{"compound": "ZnCuIr", "space_group": "C2/m", "system": "neutral point defect Vac_Cu", "method": "r²SCAN", "change of the net moment by a vacancy [μB]": 0.00}
{"compound": "ordered Mg0.75Cd0.25S", "space_group": "P-43m", "system": "neutral point defect Vac_S", "method": "r²SCAN", "change of the net moment by a vacancy [μB]": 0.00}